With LAK, we obtain for CaHg3 (P63/mmc) (r2SCAN structure) a Sharvin conductance per unit area through the (0001) plane of 0.661 ×10¹⁵ S/m², a Sharvin conductance per unit area through the (10-10) plane of 0.568 ×10¹⁵ S/m², a Sharvin conductance per unit area through the (11-20) plane of 0.587 ×10¹⁵ S/m² and a Sharvin conductance per unit area through the (10-11) plane of 0.639 ×10¹⁵ S/m². Calculations on KNa2 (P63/mmc) (r2SCAN structure) with GGA-PBEsol (remark: a lower, magnetic state may exist) yield a Sharvin conductance per unit area through the (0001) plane of 0.316 ×10¹⁵ S/m², a Sharvin conductance per unit area through the (10-10) plane of 0.315 ×10¹⁵ S/m², a Sharvin conductance per unit area through the (11-20) plane of 0.316 ×10¹⁵ S/m² and a Sharvin conductance per unit area through the (10-11) plane of 0.331 ×10¹⁵ S/m². With r2SCAN+SOC, we obtain for PdBi (P63/mmc) (remark: not checked against measurements) a Sharvin conductance per unit area through the (0001) plane of 0.578 ×10¹⁵ S/m², a Sharvin conductance per unit area through the (10-10) plane of 0.620 ×10¹⁵ S/m², a Sharvin conductance per unit area through the (11-20) plane of 0.643 ×10¹⁵ S/m², a Sharvin conductance per unit area through the (10-11) plane of 0.604 ×10¹⁵ S/m² and a ⟨G/A⟩ in the ballistic limit, averaged over all plane normals of 0.602 ×10¹⁵ S/m². Calculations on ScZn2 (P63/mmc) (r2SCAN structure) with r²SCAN yield a Sharvin conductance per unit area through the (0001) plane of 0.438 ×10¹⁵ S/m², a Sharvin conductance per unit area through the (10-10) plane of 0.537 ×10¹⁵ S/m², a Sharvin conductance per unit area through the (11-20) plane of 0.539 ×10¹⁵ S/m² and a Sharvin conductance per unit area through the (10-11) plane of 0.525 ×10¹⁵ S/m². With r²SCAN, we obtain for LaMg3 (Fm-3m) (r2SCAN structure) a Sharvin conductance per unit area through the (001) plane of 0.416 ×10¹⁵ S/m², a Sharvin conductance per unit area through the (110) plane of 0.433 ×10¹⁵ S/m² and a Sharvin conductance per unit area through the (111) plane of 0.439 ×10¹⁵ S/m². With HSE, we obtain for hexagonal pentatitanium trisilicide (remark: not checked against measurements; this method has a lower state, which isn't used) a Sharvin conductance per unit area through the (0001) plane of 0.368 ×10¹⁵ S/m², a Sharvin conductance per unit area through the (10-10) plane of 0.261 ×10¹⁵ S/m², a Sharvin conductance per unit area through the (11-20) plane of 0.260 ×10¹⁵ S/m², a Sharvin conductance per unit area through the (10-11) plane of 0.348 ×10¹⁵ S/m² and a ⟨G/A⟩ in the ballistic limit, averaged over all plane normals of 0.316 ×10¹⁵ S/m². With HSE, we obtain for RuB2 (ruthenium diboride) (Pmmn) (r2SCAN structure, axes a < c < b) a Sharvin conductance per unit area through the (111) plane of 0.306 ×10¹⁵ S/m². With GGA-PBEsol, we obtain for SrHgSn (P63mc) (r2SCAN structure) a Sharvin conductance per unit area through the (0001) plane of 0.0835 ×10¹⁵ S/m², a Sharvin conductance per unit area through the (10-10) plane of 0.112 ×10¹⁵ S/m², a Sharvin conductance per unit area through the (11-20) plane of 0.113 ×10¹⁵ S/m² and a Sharvin conductance per unit area through the (10-11) plane of 0.108 ×10¹⁵ S/m².